DFT results

Li$_2$TaNbO$_6$ (R3), Pd substituting for Li (site 2 of 2), substitution level 1/8 by GGA-PBEsol → net spin moment of the cell 1 μB, largest spin moment on one atom 0.654 μB
Ga3Al2Sb5 (Cm), neutral Ga vacancy (site 2 of 3), 30-atom cell by GGA-PBEsol (remark: doubtful: the moment doesn't fit the electron count, so bands are partly filled on this k-mesh) → net spin moment of the cell 0.899 μB, largest spin moment on one atom 0.070 μB
H$_2$InCrO$_4$ (Pm), neutral In monovacancy, 32-site supercell by GGA-PBE → net spin moment of the cell 8.999 μB, largest spin moment on one atom 2.467 μB
Ge$_7$Si (P3m1), neutral Ge monovacancy (site 2 of 7), 32-site supercell by GGA-PBEsol (remark: doubtful) → net spin moment of the cell 0.324 μB, largest spin moment on one atom 0.018 μB
PbF$_2$ (lead difluoride) (Immm), Bi substituting for Pb, +1.6% biaxial strain in the (110) plane, 1/8 doping by r²SCAN (remark: doubtful) → net spin moment of the cell 0.332 μB, largest spin moment on one atom 0.065 μB
WSiO$_4$ (I$\bar{4}$m2), Al substituting for W, substitution level 1/4 by LDA → net spin moment of the cell 1 μB, largest spin moment on one atom 0.699 μB
InGaSSe, Pb substituting for In in a sheet, substitution level 1/9 by GGA-PBE (remark: doubtful) → net spin moment of the cell 0.500 μB, largest spin moment on one atom 0.091 μB
VF$_3$ (vanadium(III) fluoride) (R$\bar{3}$c), Hf substituting for vanadium, x_Hf = 25% by BLYP → net spin moment of the cell 7 μB, largest spin moment on one atom 2.241 μB
Ga$_2$Al$_3$Sb$_5$ (R3m), neutral Sb monovacancy (site 1 of 5), 30-site supercell by GGA-PBE (remark: doubtful) → net spin moment of the cell 0.333 μB, largest spin moment on one atom 0.033 μB
In3GaAl2Sb6 (P-4m2), neutral Al vacancy, 24-atom cell by GGA-PBEsol (remark: doubtful) → net spin moment of the cell 0.003 μB, largest spin moment on one atom 0.000 μB
MnS (manganese monosulfide) (R$\bar{3}$m), Fe substituting for Mn, substitution level 1/14 by optB88-vdW → net spin moment of the cell 1 μB, largest spin moment on one atom 4.264 μB
Al$_2$CTe (R3m), neutral Al-on-Te antisite, 64-site supercell by GGA-PBEsol (remark: doubtful) → net spin moment of the cell 0.250 μB, largest spin moment on one atom 0.014 μB